crystal  system  functional  remark  result
Pt_3 on bare Si(100)-p(2×2) with tilted (buckled) dimers  most stable structure found, including reactions with the surface  r2SCAN+rVV10  this method missed its lab check; an atom lies within the surface; it reacts with the surface, and a lower structure may well be missing  binding energy per atom against isolated adatoms (positive if bound) 0.88 eV
a 5-atom Ru cluster on bare α-Al2O3(0001)  lowest form found, unreacted with the surface  r2SCAN+rVV10  this method missed its lab check; the flat form isn't level  binding energy per atom against isolated adatoms (positive if bound) 2.19 eV; energy to detach one atom as an isolated adatom 2.69 eV; energy per atom relative to the bulk metal 2.64 eV; binding energy per atom against free atoms (positive if bound) 4.03 eV; energy to split into adsorbed clusters of 3 and 2 atoms 3.43 eV
3-atom Pt cluster on the Al(111) surface  lowest-energy isomer identified, without surface reaction  PBEsol  the same calculation in r2SCAN+rVV10 missed its lab check  binding energy per atom against isolated adatoms (positive if bound) 0.22 eV; energy to detach one atom as an isolated adatom 0.42 eV; energy per atom relative to the bulk metal -0.53 eV
3-atom Ti cluster on the Ru(0001) surface  lowest-energy isomer identified, without surface reaction  RPBE  the same calculation in r2SCAN+rVV10 missed its lab check  binding energy per atom against isolated adatoms (positive if bound) -0.03 eV; energy to detach one atom as an isolated adatom 0.02 eV; energy per atom relative to the bulk metal -0.77 eV; binding energy per atom against free atoms (positive if bound) 5.58 eV
cluster of 2 Ru atoms on the bare TiN(100) surface  lowest-energy isomer identified, without surface reaction  r2SCAN+rVV10  this method missed its lab check  binding energy per atom against isolated adatoms (positive if bound) 0.52 eV; energy to detach one atom as an isolated adatom 1.05 eV; energy per atom relative to the bulk metal 2.50 eV; binding energy per atom against free atoms (positive if bound) 4.17 eV
a 4-atom Ti cluster on α-cristobalite SiO2(101) with 4.9 F per nm²  lowest form found, unreacted with the surface  r2SCAN+rVV10  this method missed its lab check; may include a change of the surface itself; rests on an intact structure that is metastable against reacting with the surface; its magnetic state differs between methods; the flat form isn't level  binding energy per atom against isolated adatoms (positive if bound) 2.29 eV; energy to detach one atom as an isolated adatom 3.41 eV; energy per atom relative to the bulk metal 2.33 eV; binding energy per atom against free atoms (positive if bound) 2.55 eV; energy to split into adsorbed clusters of 2 and 2 atoms 2.70 eV
a 2-atom Ta cluster on a free monolayer of MoS2, with one top S in 16 missing  lowest form found, unreacted with the surface  PBEsol  the same calculation in r2SCAN+rVV10 missed its lab check; each separated part has a vacancy of its own; rests on an intact structure that is metastable against reacting with the surface; the program warned about an electronic state; the flat form isn't level  binding energy per atom against isolated adatoms (positive if bound) -0.37 eV; energy to detach one atom as an isolated adatom -0.74 eV
cluster of 3 Ti atoms on the bare GaN(10-10) surface  lowest-energy isomer identified, without surface reaction  PBEsol  the same calculation in r2SCAN+rVV10 missed its lab check; rests on an intact structure that is metastable against reacting with the surface  binding energy per atom against isolated adatoms (positive if bound) 0.15 eV; energy per atom relative to the bulk metal 0.70 eV; binding energy per atom against free atoms (positive if bound) 5.12 eV